First-principles data

With PBEsol on HSE06 geometries, we obtain for Cl on O's site next to Y on Al's site in alpha-Al2O3 in R-3c (charge +2, spin 1/2, about C1 symmetry, nucleus: Cl with 3 Al at 2.15 to 2.25 Å and 1 Y at 2.55 Å, part of the defect, 6.12 Å from the atom with the most spin) (remark: the sign means little, as η is near 1) a ³⁵Cl quadrupole coupling constant of 13.7 MHz. With HSE06 hybrid DFT, we obtain for Cl on C's site next to Ti on Si's site in 4H-SiC in P63mc (4H polytype, charge +1, spin 1, on the quasi-cubic site of C and the quasi-cubic site of Si, about Cs symmetry, nucleus: Cl with 3 Si at 2.24 to 2.57 Å and 1 Ti at 2.41 Å, part of the defect, 2.41 Å from the atom with the most spin) (remark: the ground state is unsure) a ³⁵Cl quadrupole coupling constant of 15.7 MHz, an electric field gradient asymmetry parameter of 0.77, an integrated spin magnetization in the atom's Voronoi volume of 0.051 electrons, a PAW-sphere s spin population of the atom of 0.007 electrons, a net p-electron spin within the atom's projector augmented-wave sphere of -0.003 electrons and an atomic d spin population ρd (PAW sphere) of 0.013 electrons.